## MgScCrS4 (space group Imma), neutral Cr_Mg defect, 28-atom supercell, referenced to the pure elements
LAK results
remark: doubtful: it includes the strain energy of another functional's geometry
ΔEf: 1.90 eV

## In2Ga3BAs6 (space group Pmm2), neutral v_As defect (site 2 of 6), 24-atom supercell, referenced to the pure elements
r2SCAN results
ΔEf: 2.53 eV

## V6MoFe (space group Pm-3), neutral V-on-Fe antisite, 32-atom cell, from the pure elements
HSE06 results
remark: doubtful: it includes the strain energy of another functional's geometry
ΔEf: -0.96 eV

## Rb2Sn2O3 (space group R-3m), neutral v_Rb defect (site 2 of 2), 28-atom supercell, referenced to the pure elements
PBEsol results
ΔEf: 2.65 eV

## HfTiN (space group P3m1), neutral Ti_i defect, 27-atom supercell, referenced to the pure elements
r2SCAN results
ΔEf: 3.85 eV

## Zr3Pd4Sb4 (space group I-42m), neutral Zr-on-Sb antisite (site 1 of 2), 33-atom cell, from the pure elements
PBEsol results
ΔEf: 3.65 eV

## Rb2VCl5Br (space group I4mm), neutral Va_Br defect, 36-atom supercell, referenced to the pure elements
r2SCAN+D3(BJ) results
remark: doubtful: the run may have ended in a false, metastable or unconverged electronic or spin state
ΔEf: 0.52 eV

## CaPt6B2 (space group P-31m), neutral v_B defect, 27-atom supercell, referenced to the pure elements
PBEsol results
ΔEf: 2.00 eV

## Zr2N2O (space group C2/m), neutral v_Zr defect (6-fold site), 30-atom supercell, referenced to the pure elements
r2SCAN+rVV10 results
ΔEf: 12.62 eV

## BaMg6Sn2 (space group P4/mmm), neutral Sn vacancy, 36-atom cell, from the pure elements
HSE06 results
remark: doubtful: it includes the strain energy of another functional's geometry
ΔEf: 1.50 eV

## Zr3Mo3N4 (space group R32), neutral N_i defect, 40-atom supercell, referenced to the pure elements
r2SCAN results
ΔEf: -0.97 eV

## HfPtAl (space group P31m), neutral Pt-on-Al antisite, 27-atom cell, from the pure elements
PBEsol results
ΔEf: -0.24 eV

## cesium manganese chloride (space group Pm-3m), neutral v_Cs defect, 40-atom supercell, referenced to the pure elements
r2SCAN results
remark: doubtful: it includes the strain energy of another functional's geometry
ΔEf: 5.21 eV

## La2ScPt4Ga3 (space group P-4m2), neutral v_Pt defect (site 3 of 3), 30-atom supercell, referenced to the pure elements
PBEsol results
ΔEf: 2.75 eV

## HfSnO4 (space group Pmmm), neutral O vacancy (next to 1 Hf and 2 Sn), 24-atom cell, from the pure elements
PBEsol results
ΔEf: 4.35 eV

## SrCa3Ag4 (space group Pmm2), neutral Sr_Ca defect (site 3 of 3), 32-atom supercell, referenced to the pure elements
PBEsol results
ΔEf: 0.09 eV

## CuInW2O8 (space group P2), neutral v_W defect (site 2 of 2), 24-atom supercell, referenced to the pure elements
r2SCAN+rVV10 results
ΔEf: 12.66 eV

## Sr3Rh7Cu2 (space group C2/m), neutral v_Cu defect, 36-atom supercell, referenced to the pure elements
PBEsol results
ΔEf: 1.32 eV

## HfPtPd2Te8 (space group P3m1), neutral Te_i defect, 36-atom supercell, referenced to the pure elements
BLYP results
remark: doubtful: it includes the strain energy of another functional's geometry
ΔEf: 2.00 eV

## Sn3S2Se4, neutral v_Sn defect (next to 1 S and 5 Se) in a sheet, 27-atom supercell, referenced to the pure elements
MACE-MPA-0 (machine-learned potential) results
ΔEf: 2.37 eV

## Hf2MnRh (space group P4/mmm), neutral Rh_Mn defect, 32-atom supercell, referenced to the pure elements
r2SCAN+rVV10 results
ΔEf: -1.20 eV

## Cd6ZnTe7 (space group R3m), neutral Cd_Te defect (site 7 of 7), 42-atom supercell, referenced to the pure elements
SevenNet-0 (machine-learned potential) results
ΔEf: 1.52 eV

## W3MoSSe7 (space group Pm), neutral W_Se defect (site 4 of 7), 24-atom supercell, referenced to the pure elements
r2SCAN+rVV10 results
ΔEf: 6.17 eV

## CaSc2Zr3N6 (space group P-1), neutral H_i defect, 36-atom supercell, referenced to the pure elements
MACE-MPA-0 (machine-learned potential) results
ΔEf: 0.99 eV

## Ba2SrIn2As4 (space group P-1), neutral v_Ba defect, 36-atom supercell, referenced to the pure elements
rev-vdW-DF2 results
remark: doubtful: it includes the strain energy of another functional's geometry
ΔEf: 3.75 eV

## Zr2PbC (space group P63/mmc), neutral Zr-on-Pb antisite, 32-atom cell, from the pure elements
LDA results
remark: doubtful: it includes the strain energy of another functional's geometry
ΔEf: 1.67 eV

## mercury(II) molybdate (space group C2/c), neutral Mo_Hg defect, 24-atom supercell, referenced to the pure elements
r2SCAN results
remark: doubtful
ΔEf: -0.69 eV

## Fe2AlSi (space group Pm-3m), neutral v_Al defect (8-fold site), 32-atom supercell, referenced to the pure elements
r2SCAN results
ΔEf: 2.21 eV

## Co2NiAl3 (space group P3m1), neutral Co_Ni defect, 54-atom supercell, referenced to the pure elements
BEEF-vdW results
remark: doubtful: it includes the strain energy of another functional's geometry
ΔEf: 0.34 eV

## Ca2H3Br (space group P-3m1), neutral v_Ca defect, 54-atom supercell, referenced to the pure elements
MS2 results
remark: doubtful: it includes the strain energy of another functional's geometry
ΔEf: 3.67 eV

## Ga4Al2PAs5 (space group Pm), neutral Cu_i defect, 24-atom supercell, referenced to the pure elements
r2SCAN results
ΔEf: 2.27 eV

## Cd4Hg4S5Te3 (space group Pm), neutral v_S defect (site 4 of 5), 32-atom supercell, referenced to the pure elements
PBEsol results
ΔEf: 1.29 eV